CrRaP$_{2}$O$_{7}$ [P$\bar{1}$] by r2SCAN+U -> electron mass (along a) 17 m_e
ZnAu$_{3}$Ca$_{3}$ [C2/m] by r2SCAN meta-GGA -> nearest neighbours (Au–Zn) 2.55 Å, nearest neighbours (Au–Au) 2.83 Å, nearest neighbours (Ca–Au) 3.06 Å, nearest neighbours (Ca–Zn) 3.09 Å
Sc2ZrPd4Ge4 [Immm] by r2SCAN meta-GGA -> electrons per atom (filled shells, Ge 4s) 1.4, band centre from the Fermi level (filled shells, Ge 4s) -9.25 eV, electrons per atom (filled shells, Ge 4p) 3.1, band centre from the Fermi level (filled shells, Ge 4p) -3.35 eV
MgPd6Pt [P4/mmm] by r2SCAN meta-GGA -> electrons per atom (filled shells, Pd 4d) 9.3, band centre from the Fermi level (filled shells, Pd 4d) -2.60 eV, electrons per atom (filled shells, Pt 5d) 9.0, band centre from the Fermi level (filled shells, Pt 5d) -2.81 eV